Simulation summary

Formula; Space group; System; Functional; Remark; Result
Ta5Al3C; P63/mcm; -; r²SCAN; -; "superconducting gap Δ 0.023 meV; λL 79 nm; ξ 2700 nm; phonon-enhanced Sommerfeld coefficient 8.6 mJ/(K² mol of formula units); density of states at the Fermi level for both spins 0.30 per eV per atom; ωp 2.9 eV"
F8In2Mg3; #12; -; r2SCAN+rVV10; -; "energy above the convex hull 83 meV per atom; cohesive energy per atom 4.55 eV atom⁻¹; ρ_calc 3.59 g/cm³"
AsCu3O6; #36; -; r2SCAN and HSE06; signs depend on the cell's orientation; "e15 -0.01 C/m2; e24 0.01 C/m2; e31 0.71 C/m2; e32 0.12 C/m2; e33 0.66 C/m2"
Ba2Cl7Er; #14; -; r2SCAN+rVV10 and r2SCAN; -; "strongest IR peak position 143 1/cm; integrated IR intensity (strongest peak) 215 km/mol; total infrared intensity 1586 km/mol; maximum polar-mode LO frequency ωLO 266 1/cm"
Ba3SiO5; I4/mcm; electrons; r2SCAN with spin–orbit coupling; -; "Seebeck coefficient (1e+18 cm⁻³ doping, 300 K) -662 μV/K; Seebeck coefficient (1e+19 cm⁻³ doping, 300 K) -464 μV/K; Seebeck coefficient (1e+20 cm⁻³ doping, 300 K) -272 μV/K; Seebeck coefficient (1e+21 cm⁻³ doping, 300 K) -97 μV/K"
BaSe3; #113; -; r2SCAN+rVV10; -; "single-axis rms displacement u_rms (Ba, 0 K) 0.042 Å; single-axis rms displacement u_rms (Se, 0 K) 0.046 Å"
GaInO4Zn; #160; -; r²SCAN; -; "root mean square atomic displacement (O, ∥ c, 298 K) 0.075 Å; rms displacement of O perpendicular to c at 298 K 0.075 Å"
Ba2C3CeFO9; #11; -; r2SCAN+U; -; "average vibrational frequency of the barium atoms 101 1/cm; average vibrational frequency of the cerium atoms 131 1/cm; average vibrational frequency of the carbon atoms 1008 1/cm; average vibrational frequency of the oxygen atoms 489 1/cm; average vibrational frequency of the fluorine atoms 218 1/cm"
BaFeH8Mg2; #164; -; r²SCAN; -; "average second-order on-site IFC of Ba atoms 83 N/m; average second-order on-site IFC of Mg atoms 98 N/m; average second-order on-site IFC of Fe atoms 516 N/m; average second-order on-site IFC of H atoms 79 N/m"
high-temperature clinoenstatite (MgO3Si); -; at T = 300 K; r²SCAN; -; "κL along a in a single 100 nm grain 4.8 W/m-K; lattice thermal conductivity along the b axis within a single 100 nm grain 3.9 W/m-K; lattice contribution to the thermal conductivity along c within one grain of size 100 nm 8.7 W/m-K"
Hf2N2Se; #194; at T = 600 K; r²SCAN; -; "κL,a 9.8 W/m-K; b-axis lattice thermal conductivity 9.8 W/m-K; phonon thermal conductivity parallel to c 4.3 W/m-K"
Au2MgPd; #123; -; PBEsol with spin–orbit coupling; -; "ρ (I ∥ a) at 300 K 5.4 μΩ cm; ρc(300 K) 12 μΩ cm"